When RbFeTeO6 (P312) is calculated with r2SCAN+U, the calculated minimum direct energy gap is 1.76 eV and the calculated E<sub>g</sub>^SOC is 1.67 eV.
When cesium tetradecahydrononaborate (P-1) is calculated with r2SCAN, the distance to the convex hull is 71 meV/atom, the atomization energy per atom is 3.90 eV/atom and the ρ is 1.68 g/cm^3.
When Ca2PtGaO6 (P21/c) is calculated with r2SCAN, the interband imaginary permittivity ε″ at 3 eV is 2.3 and the interband imaginary permittivity ε″ at 5 eV is 4.9.
When NH<sub>4</sub>Fe(HPO<sub>3</sub>)<sub>2</sub> (P6<sub>3</sub>mc) is calculated with r2SCAN+U+rVV10, the maximum spin moment within an atomic sphere is 4.09 μB and the energy difference E<sub>non</sub>-AM − E<sub>AM</sub> between the most stable non-altermagnetic and altermagnetic orders is -9.6 meV per magnetic atom.
When the Ta-V-Mo compound Ta<sub>2</sub>V<sub>2</sub>Mo<sub>3</sub> (C2/m) is calculated with r2SCAN, the ħω_p (intraband, unscreened) is 5.82 eV, the lowest principal unscreened plasma frequency is 5.36 eV, the lowest-energy plasmon is 11.18 eV, the Q<sub>LSP</sub> (−ε′/ε″) at 633 nm is 0.08, the solar absorptance α<sub>s</sub> (opaque) is 34 % and the daylight transmission at 10 nm thickness is 16 %.
When LaZn2Al6 (P4/mmm) is calculated with r2SCAN, the 5d-projected electron count per La site in the occupied bands is 2.6, the occupied La 5d band center relative to the Fermi level is -2.32 eV, the 4f-projected electron count per La site in the occupied bands is 0.2, the occupied La 4f band center relative to the Fermi level is -1.54 eV, the 3d-projected electron count per Zn site in the occupied bands is 9.9 and the occupied Zn 3d band center relative to the Fermi level is -7.76 eV.
When the Zr-Ta-Pt compound Zr<sub>2</sub>TaPt (P4/mmm) is calculated with r2SCAN, the mean atoms-in-molecules (AIM) basin volume for Zr is 14.8 Å³, the mean atoms-in-molecules (AIM) basin volume for Ta is 23.0 Å³ and the mean atoms-in-molecules (AIM) basin volume for Pt is 24.5 Å³.
We ran r2SCAN on the Ag-Zn-In compound Ag<sub>3</sub>ZnIn (P-1) and found that its 5p-projected electron count per In site in the occupied bands is 2.8 and its occupied In 5p band center relative to the Fermi level is -3.50 eV.
We ran r2SCAN on the Ta-Mo-Cr compound Ta<sub>4</sub>MoCr (P4/mmm) and found that its plasma energy ħω_p is 5.86 eV, its rms band velocity at the Fermi level is 5.20 ×10⁵ m/s, its product of resistivity and mean free path is 7.91 ×10⁻¹⁶ Ω m², its smallest principal plasma frequency is 3.30 eV, its plasma frequency along the direction where it is highest is 6.79 eV and its electrical resistivity times electron mean free path (ρ·λ) for transport along the best axis is 5.85 ×10⁻¹⁶ Ω m².
When YAuGeTe3 (P21/m) is calculated with r2SCAN+rVV10, the mean Bader effective charge Q<sub>B</sub> of Y is 1.82 e, the mean Bader effective charge Q<sub>B</sub> of Au is -0.39 e, the mean Bader effective charge Q<sub>B</sub> of Ge is 0.47 e and the mean Bader effective charge Q<sub>B</sub> of Te is -0.63 e.
We ran r2SCAN on ZrCrAs2 (P-3m1) and found that its shear modulus is 70.3 GPa, its elastic modulus is 173 GPa, its Poisson ratio is 0.23, its ρ is 6.48 g/cm^3, its hydrostatic bulk modulus is 106 GPa and its universal elastic anisotropy index is 0.53.
When the La-Mg-Ag compound LaMg<sub>2</sub>Ag (Cmcm) is calculated with r2SCAN, the electronic density of states at the Fermi level N(E<sub>F</sub>) is 0.58 per eV per atom.
We ran r2SCAN on thallium scandium fluoride (TlSc<sub>2</sub>F<sub>7</sub>) (Cmmm) and found that its calculated VBM–CBM gap is 5.05 eV.
When Sr2Mg3AlSn4 (P-4m2) is calculated with r2SCAN, the B<sub>0</sub> is 43 GPa.
We ran r2SCAN on YCoNi2Ga4 (R-3m) and found that its enthalpy of formation is -0.45 eV/atom.
When the Ni-Pt-Cu compound Ni<sub>5</sub>Pt<sub>2</sub>Cu<sub>2</sub> (C2/m) is calculated with r2SCAN, the shortest Ni–Cu bond length is 2.46 Å, the nearest-neighbour spacing d(Ni–Ni) is 2.49 Å and the shortest Ni–Pt bond length is 2.54 Å.